DFT results

Calculations on Co3 Ga3 Zn1 [#51] with r2SCAN meta-GGA yield an energy of formation of -0.14 eV/atom.
Calculations on Ca5La3Ni2Ti4N12 [Amm2] with r2SCAN meta-GGA yield an energy of formation of -1.43 eV/atom.
With r2SCAN meta-GGA, we obtain for O1 Zn3 [#17] an energy of formation of -0.78 eV/atom.
Calculations on F2 Ru1 S1 [#14] with r²SCAN+rVV10 yield an energy of formation of -1.35 eV/atom.
Calculations on Hg1 Li1 O1 [#139] with r2SCAN meta-GGA yield an energy of formation of -1.20 eV/atom.
Calculations on As4 Ba3 Mn4 Te5 Zn4 [#115] with r2SCAN meta-GGA yield an energy of formation of -0.91 eV/atom.
Calculations on P1 Se3 Y1 [#4] with r²SCAN+rVV10 yield an energy of formation of -1.13 eV/atom.
With r²SCAN+U, we obtain for Fe2 Mn1 O4 [#63] an energy of formation of -1.74 eV/atom. As measured, Fe2 Mn1 O4 (spinel, Fd-3m) has a formation enthalpy of -292.8 kcal/mol, or -1.814 eV/atom (298 K, galvanic cell EMF).
Calculations on Cs3CdO2(NO3) [P-1] with r2SCAN meta-GGA yield an energy of formation of -1.11 eV/atom.
Calculations on FrFe2Cl7 [C2/c] with r²SCAN+U yield an energy of formation of -1.31 eV/atom.
Calculations on Bi1 In3 Te6 [#11] with r²SCAN+rVV10 yield an energy of formation of -0.35 eV/atom.
Calculations on HfAlC [P3] with r2SCAN meta-GGA yield an energy of formation of -0.70 eV/atom.
With r²SCAN+rVV10, we obtain for F8 Se1 Ti1 [#82] an energy of formation of -2.75 eV/atom.
With r²SCAN+rVV10, we obtain for TlFeTe2 [P21/c] an energy of formation of -0.17 eV/atom.
Calculations on Ag1 As1 Sr1 [#194] with r²SCAN+rVV10 yield an energy of formation of -0.92 eV/atom.
With r²SCAN+rVV10, we obtain for O7 Ru2 Si1 [#15] an energy of formation of -1.60 eV/atom.
With r²SCAN+rVV10, we obtain for NiCoTe3 [R-3m] an energy of formation of -0.12 eV/atom.
With r2SCAN meta-GGA, we obtain for Co1 N3 Sr4 [#12] an energy of formation of -0.61 eV/atom.
With r2SCAN meta-GGA, we obtain for Be1 Mg1 O3 Zn1 [#9] an energy of formation of -2.47 eV/atom.
With r2SCAN meta-GGA, we obtain for Co2 Hf2 N5 Nb1 [#10] an energy of formation of -1.08 eV/atom.
With r2SCAN meta-GGA, we obtain for SrAg2SnO4 [P-1] an energy of formation of -1.57 eV/atom.
With r2SCAN meta-GGA, we obtain for As6 Ge5 Te1 Zn4 [#216] an energy of formation of -0.20 eV/atom.
With r2SCAN meta-GGA, we obtain for NiTa2N4 [P2/c] (no spin) an energy of formation of -0.88 eV/atom.
Calculations on Cu1 P2 Si1 [#122] with r2SCAN meta-GGA yield an energy of formation of -0.17 eV/atom.
With r²SCAN+rVV10, we obtain for Mg1 Sc2 Te6 W1 [#1] an energy of formation of -0.91 eV/atom.
With r²SCAN+rVV10, we obtain for TaNbS4 [Pmma] an energy of formation of -1.22 eV/atom.
With r²SCAN+rVV10, we obtain for Mo1 O3 Sn1 [#14] an energy of formation of -1.85 eV/atom.
With r2SCAN meta-GGA, we obtain for Mn2 Ni3 Si3 [#229] an energy of formation of -0.34 eV/atom.
With r²SCAN+rVV10, we obtain for Ba3 N3 Y1 [#14] an energy of formation of -0.96 eV/atom.
Calculations on Cu5 S4 Te1 [#166] with r²SCAN+rVV10 yield an energy of formation of -0.23 eV/atom.
Calculations on InOsO4 [P2/c] with r2SCAN meta-GGA yield an energy of formation of -1.38 eV/atom.
With r2SCAN meta-GGA, we obtain for Al1 Ti1 W2 [#225] an energy of formation of 0.23 eV/atom.